Compound  System  Theory  Remark  Result
O-vacancy defect in low-density a-InGaZnO4 (5.24 g cm⁻³)  realization no. 2 of the 168-atom cell  r2SCAN  a learned potential made the glass; not checked against measurements  mean O-site energy relative to the most stable form identified, over all O sites, +2 charge state, local relaxations only 1.76 eV; σ(E) across all O sites, charge state +2, local relaxation only 0.81 eV
interstitial H in amorphous In-Ga oxide (In:Ga = 1:5)  180-atom sample no. 5  r2SCAN  a learned potential made the glass; not checked against measurements  ⟨E⟩ over all O sites minus E of the most stable configuration found, charge state +1 0.84 eV; std. dev. of E over all O sites, charge state +1 0.32 eV
vacant O site in amorphous In–Ga–Zn oxide (In:Ga:Zn = 1:1:2)  realization no. 4 of the 162-atom cell  r2SCAN  a learned potential made the glass; not checked against measurements  mean O-site energy relative to the most stable form identified, over all O sites, +2 charge state, local relaxations only 1.39 eV; σ(E) across all O sites, charge state +2, local relaxation only 0.65 eV
vacant O site in amorphous In–Ga–Zn oxide (In:Ga:Zn = 1:3:6)  realization no. 7 of the 154-atom cell  r2SCAN  a learned potential made the glass; not checked against measurements  mean O-site energy relative to the most stable form identified, over all O sites, +2 charge state, local relaxations only 1.86 eV; σ(E) across all O sites, charge state +2, local relaxation only 0.64 eV
oxygen vacancy in amorphous mixed In–Zn oxide, metal ratio In:Zn = 2:1  realization no. 2 of the 168-atom cell  r2SCAN  a learned potential made the glass; not checked against measurements  mean O-site energy relative to the most stable form identified, over all O sites, +2 charge state, local relaxations only 1.38 eV; σ(E) across all O sites, charge state +2, local relaxation only 0.69 eV
an O vacancy in amorphous In-Ga oxide (In:Ga = 1:2)  180-atom sample no. 5  r2SCAN  a learned potential made the glass; not checked against measurements  mean O-site energy relative to the most stable form identified, over all O sites, +2 charge state, local relaxations only 1.56 eV; σ(E) across all O sites, charge state +2, local relaxation only 0.78 eV
vacant O site in amorphous In–Ga–Zn oxide (In:Ga:Zn = 3:1:1)  realization no. 6 of the 168-atom cell  r2SCAN  a learned potential made the glass; not checked against measurements  mean O-site energy relative to the most stable form identified, over all O sites, +2 charge state, local relaxations only 1.67 eV; σ(E) across all O sites, charge state +2, local relaxation only 0.73 eV
vacant O site in amorphous In–Ga–Zn oxide (In:Ga:Zn = 1:2:1)  realization no. 1 of the 171-atom cell  r2SCAN  a learned potential made the glass; not checked against measurements  mean O-site energy relative to the most stable form identified, over all O sites, +2 charge state, local relaxations only 1.71 eV; σ(E) across all O sites, charge state +2, local relaxation only 0.82 eV
interstitial H in amorphous In-Ga oxide (In:Ga = 2:1)  180-atom sample no. 2  r2SCAN  a learned potential made the glass; not checked against measurements  ⟨E⟩ over all O sites minus E of the most stable configuration found, charge state +1 0.76 eV; std. dev. of E over all O sites, charge state +1 0.38 eV
H interstitial in an amorphous In-Zn mixed oxide (In:Zn = 5:1 by moles of metal)  realization no. 6 of the 174-atom cell  r2SCAN  a learned potential made the glass; not checked against measurements  ⟨E⟩ over all O sites minus E of the most stable configuration found, charge state +1 0.92 eV; std. dev. of E over all O sites, charge state +1 0.34 eV
H interstitial in an amorphous In-Ga mixed oxide (In:Ga = 3:1 by moles of metal)  realization no. 5 of the 180-atom cell  r2SCAN  a learned potential made the glass; not checked against measurements  ⟨E⟩ over all O sites minus E of the most stable configuration found, charge state +1 1.13 eV; std. dev. of E over all O sites, charge state +1 0.47 eV